First-principles data

With GGA-PBEsol, we obtain for Ruddlesden-Popper Ba$_2$ZrO$_4$ (space group #139) a heat of formation of -3.19 eV per atom.
Calculations on a neutral N vacancy (next to 3 Sc and 3 Y) in YScAlN3 (space group P3m1) (24-atom cell) with GGA-PBE (remark: doubtful) yield a net magnetic moment of the simulation cell (spin only) of 0.118 μ_B and a maximum site-projected spin moment of 0.007 μ_B.